DFT results

DFT (r2SCAN) gives TiSnSe₂ [P6₃/mmc] a resistivity times mean free path along worst axis of 67.5 ×10⁻¹⁶ Ω m² and a spin polarisation of current of -7 %.